Calculations on CoO6PbRu (#163) with MACE-MPA-0 (machine-learned potential) yield a volume of 12.8 Å³/atom.